DFT results

Calculations on the (114) surface of Mg3Zn12SiTe16 (I-4m2) with r2SCAN meta-GGA yield a surface energy of 0.3 J m-2.